Calculated properties

crystal, symmetry, case, method, computed Eg^dir [eV], experiment
LiInPI, R3m, on the lattice of LiInPBr, HSE06@PBE, 1.393, -
Mo2SSe3, P-6m2, -1% (0001) biaxial strain, HSE06@PBE, 1.640, -
SrTiO3, P4mm, -, GW (G₀W₀@PBE), 3.806, SrTiO3 (cubic perovskite): smallest direct gap 3.75 eV (Γ-Γ)
Cu2ScGaO4, P-3m1, -, GW (G₀W₀@PBE), 2.535, -
wurtzite GaN, P63mc, -1.5% (0001) biaxial strain, GW (G₀W₀@PBE), 3.010, "unstrained GaN (2H, P63mc): band gap 3.39 eV (direct)"
In2GaAlS6, P-6m2, -, vdW-DF-C09, 0.213, -
Ga2PAs, Pm, -, PBE0, 2.631, "GaP0.5As0.5 (alloy, F-43m): smallest direct gap 2.04 eV (polycrystal, 1e+17 carriers per cm³, 300 K, electroreflectance)"
Cs2LiLaF6, Fm-3m, -, r²SCAN, 7.415, -
Al2O3, R-3, -, PBE, 5.817, "Al2O3 (α, R-3c): band gap 8.8 eV (300 K)"
defect chalcopyrite ZnIn2Te4, -, "+1.6% biaxial strain in (001), no Poisson relaxation", PBE, 0.802, unstrained ZnIn2Te4 (I-4): smallest direct gap 1.87 eV (reflectivity)
alpha-GeTe, R3m, +1.5% biaxial strain in the (0001) plane, HSE06@PBE, 0.736, -
TlCl, Fm-3m, "+2.25% strain along [001], no Poisson relaxation", PBE, 2.612, unstrained TlCl (Pm-3m): smallest direct gap 3.42 eV